With optB88-vdW, we obtain for a (100) slab of MnP-type CrP (No. 62) (7.9 Å slab) (remark: doubtful: it includes the strain energy of another functional's geometry) a surface energy of 2.79 J m⁻². With LDA, we obtain for a (100) slab of SnNi2Sc2 (No. 127) (7.0 Å slab) a surface energy of 1.78 J m⁻². Calculations on a (010) slab of ordered Ta0.5Nb0.5As0.5P0.5 (No. 7) (9.6 Å slab) with PBE yield a surface energy of 1.93 J m⁻². Calculations on a (11-20) slab of ordered HgS0.5Se0.5 (No. 156) (8.5 Å slab) with PBE+D3 (remark: doubtful: it includes the strain energy of another functional's geometry) yield a surface energy of 0.28 J m⁻². Calculations on a (100) slab of Y2O2Te (No. 139) (7.8 Å slab) with r²SCAN (remark: doubtful: it includes the strain energy of another functional's geometry) yield a surface energy of 1.20 J m⁻². With PBEsol, we obtain for a (100) slab of ordered ZnSe0.8Te0.2 (No. 119) (4.1 Å slab) a surface energy of 0.32 J m⁻². In the lab, Fe (phase not stated) shows a mean surface energy of 1.95 J/m² (crystal-vapour). With EAM (force field), we obtain for the (111) surface of Fe (Fm-3m) (5.9 Å film) a surface energy of 1.25 J m⁻². In the lab, SiO2 (phase not stated) shows a mean surface energy of 0.307 J/m² (silica). With AM05, we obtain for a (001) slab of moganite (SiO2) (13.7 Å slab) (remark: doubtful: it includes the strain energy of another functional's geometry) a surface energy of 2.26 J m⁻². With PET-OMAD-S (machine-learned potential), we obtain for a (11-20) slab of YTeF (No. 166) (8.2 Å slab) a surface energy of 0.45 J m⁻². Calculations on a (010) slab of NiMnP (No. 62) (5.2 Å slab) with PBE (remark: doubtful: it includes the strain energy of another functional's geometry) yield a surface energy of 1.90 J m⁻². Calculations on a (010) slab of FeB-type PtY (No. 62) (6.7 Å slab) with PW91 yield a surface energy of 1.45 J m⁻². With PET-MAD-S 1.6 (machine-learned potential), we obtain for the (010) surface of Sn2Si2Ge3C (Cm) (5.8 Å film) a surface energy of 0.63 J m⁻². With SevenNet-l3i5 (machine-learned potential), we obtain for a (110) slab of Ru2TaTi (No. 225) (4.4 Å slab) a surface energy of 1.86 J m⁻². With PBE, we obtain for the (001) surface of RuO2 (P42/mnm) (6.2 Å film) (remark: doubtful: it includes the strain energy of another functional's geometry) a surface energy of 1.77 J m⁻². Calculations on a (11-20) slab of ordered Mg0.25Zn0.75S0.5Se0.5 (No. 156) (8.0 Å slab) with PBEsol+D3 (remark: doubtful: it includes the strain energy of another functional's geometry) yield a surface energy of 0.64 J m⁻². Calculations on a (110) slab of TaCrO4 (No. 109) (7.0 Å slab) with MACE-MPA-0 (machine-learned potential) yield a surface energy of 1.24 J m⁻². As measured, Cu (Fm-3m) has a mean surface energy of 1.67 J/m² (solid-vapour, used for boundary data at 1065 C). With WC, we obtain for the (001) surface of Cu (Fm-3m) (3.6 Å film) (remark: doubtful: it includes the strain energy of another functional's geometry) a surface energy of 1.81 J m⁻². Calculations on a (100) slab of MoFeSi2 (No. 4) (14.0 Å slab) with PW91 (remark: doubtful: it includes the strain energy of another functional's geometry) yield a surface energy of 2.57 J m⁻². Calculations on a (010) slab of ordered TiNiGe0.5Si0.5 (No. 11) (7.3 Å slab) with MACE-MPA-0 (machine-learned potential) yield a surface energy of 2.24 J m⁻². With LDA, we obtain for a (11-20) slab of FeLiSSe (No. 156) (8.8 Å slab) (remark: doubtful) a surface energy of 0.20 J m⁻². With PBE, we obtain for a (001) slab of monoclinic HfO2 (No. 14) (5.2 Å slab) a surface energy of 1.33 J m⁻². With PBE, we obtain for the (010) surface of PtNiGeSi (Pmc21) (11.9 Å film) a surface energy of 1.71 J m⁻². Calculations on a (11-20) slab of Al2InSrSb (No. 156) (6.8 Å slab) with PBEsol yield a surface energy of 0.55 J m⁻². Calculations on a (010) slab of Os2P2NCl (No. 7) (11.2 Å slab) with RPBE (remark: doubtful: it includes the strain energy of another functional's geometry) yield a surface energy of -0.08 J m⁻². Calculations on the (11-20) surface of YScAlN3 (P3m1) (9.5 Å film) with LDA yield a surface energy of 2.25 J m⁻². With MACE-MPA-0 (machine-learned potential), we obtain for a (100) slab of Pb3STe2 (No. 139) (8.9 Å slab) a surface energy of 0.14 J m⁻². Calculations on a (11-20) slab of CuPt-ordered In0.5Ga0.5P (No. 160) (6.0 Å slab) with PET-OMat-S (machine-learned potential) yield a surface energy of 0.64 J m⁻². Calculations on a (100) slab of ordered TiGe0.5Si1.5 (No. 5) (8.5 Å slab) with r²SCAN yield a surface energy of 1.77 J m⁻². Calculations on the (010) surface of LaTaO4 (P2/c) (17.0 Å film) with r²SCAN yield a surface energy of 0.71 J m⁻². Calculations on the (100) surface of VSnO4 (Cmmm) (9.7 Å film) with SevenNet-l3i5 (machine-learned potential) yield a surface energy of 1.14 J m⁻². Experimentally, TiC (Fm-3m) has a mean surface energy of 1.19 J/m² (face). Calculations on a (001) slab of rock-salt TiC (12.9 Å slab) with PET-MAD-S 1.6 (machine-learned potential) yield a surface energy of 1.99 J m⁻². Calculations on a (110) slab of InSb-I (9.4 Å slab) with PET-OMat-S+D3(BJ) (machine-learned potential) yield a surface energy of 0.53 J m⁻².